DFT results

## CaYPt2, slab cut parallel to the (110) plane, slab thickness of about 10 Å, indexed in the ordered cell, Ca atoms nearest the surface replaced with Sc
HISS results
computed band gap: 0.00 eV

## monoclinic Ca2Au3Sn2 (C2/m)
GAM results
density of states within about 0.4 eV of the Fermi level: 0.342 states/eV per atom

## tetragonal Fe4Pt3Ni (P4/mmm), (110) facet, t_film = 7.5 Å
HSEsol results
computed band gap: 0.00 eV

## HfZrC (P3m1), neutral Hf vacancy, 27-atom cell, from the pure elements
mBEEF results
remark: doubtful: it includes the strain energy of another functional's geometry
formation energy: 4.57 eV

## rhombohedral MgSc4PdCu2 (R-3m), (11-20) facet, t_film = 7.0 Å
HSE12s results
density of states within about 0.2 eV of the Fermi level: 0.859 states/eV per atom

## Ta3W (P4/mmm)
HSE06 results
elastic Debye temperature: 261.2 K

## Au6Sn2Bi (C2/c), (001) surface, 7.0 Å film
r²SCAN+D3(BJ) results
remark: doubtful: it includes the strain energy of another functional's geometry
surface energy: 0.69 J/m2

## tetragonal IrSn4 (P4/nbm)
rev-vdW-DF2 results
remark: doubtful: it includes the strain energy of another functional's geometry
formation energy: -0.23 eV/atom

## SrYCuS3 (P21/m), (010) surface, 5.8 Å film
r²SCAN results
mean distance to the nearest neighbour: 2.467 Å
distance between the film's outermost nuclei: 5.190 Å
shortest distance between two atoms: 2.220 Å

## monoclinic Ni3Co2Pt (Pm)
HSE06 results
net magnetic moment: 1.15 μB/atom

## tetragonal Sr4Ag4TeS3Br4 (I4mm)
BEEF-vdW results
hole mass (harmonic mean over directions): 0.738 m_e

## trigonal Hf3SSeTe4 (P3m1), neutral Te vacancy (V_Te) (site 3 of 4), pure-element reservoirs, 36-atom supercell
r²SCAN+rVV10 results
formation energy: 3.53 eV

## orthorhombic Hf2ZrN (Pnna), (110) facet, t_film = 9.4 Å
r²SCAN results
mean distance to the nearest neighbour: 2.190 Å
distance between the film's outermost nuclei: 7.962 Å
shortest distance between two atoms: 2.059 Å

## tetragonal Co3PtNi2 (I4_1/amd)
PBEsol results
elastic constant C13: 196.5 GPa
elastic constant C33: 342.2 GPa
elastic constant C44: 162.9 GPa
largest spin moment on one atom: 1.761 μB
Poisson's ratio (Hill average): 0.292
longitudinal speed of sound in a polycrystal: 5.738 km/s

## YInO3 (Pnma)
MS0 results
hole mass (harmonic mean over directions): 1.113 m_e

## monoclinic lanthanum orthoantimonate (C2/c)
PBEsol results
volume: 13.8 Å³/atom

## trigonal TiSn3S7Te (P3m1), substitutional As impurity at the S site (As_S) (site 2 of 7), on 1 of 21 sublattice sites
r²SCAN+D3(BJ) results
substitution energy: 2.10 eV

## Lu4Sc2IrO12 (P1)
mBEEF results
remark: doubtful: it includes the strain energy of another functional's geometry
formation energy: -3.18 eV/atom

## monoclinic Ti6PtNiSi8 (Pm), neutral Ti vacancy (V_Ti) (site 6 of 6), supercell size: 32 atoms
HSE06 results
density of states within about 0.4 eV of the Fermi level: 0.408 states/eV per atom

## orthorhombic ordered Mg0.5Zn0.5Se (Pmn2_1)
r²SCAN results
mean electron effective mass: 0.17 m_e

## tetragonal yttrium selenide fluoride (P4/nmm), (101) facet, t_film = 10.1 Å
LDA results
remark: doubtful: it includes the strain energy of another functional's geometry
surface energy: 1.08 J/m2

## MoPt5, (010) film, about 12 Å thick, with Au for the outermost Pt
PBEsol results
work function: 5.34 eV

## monoclinic Zr2TiPt2Ni (P2_1/m)
MACE-MPA-0 (machine-learned potential) results
elastic Debye temperature: 248.4 K

## rhombohedral ordered Ga0.75Al0.25P0.5Sb0.5 (R3m), (11-20) facet, t_film = 6.1 Å
BEEF-vdW results
remark: doubtful: it includes the strain energy of another functional's geometry
surface energy: 0.55 J/m2